* Zn4S3Se in Pm, monoclinic, +0.75% uniaxial strain along [001]: DFT-PBEsol V/N 20.1 Å3/atom
* HZO (HfZrO4) in P2_1/m, monoclinic: DFT-PBEsol V/N 11.0 Å3/atom